{"formula": "La3NbO7", "sg": "Cmcm", "case": "+2% biaxial strain in the (001) plane", "xc": "PET-OMat-S+D3(BJ) (machine-learned potential)", "E_strain [meV per atom]": 8.987, "average in-plane stress (tensile positive) [GPa]": 4.617}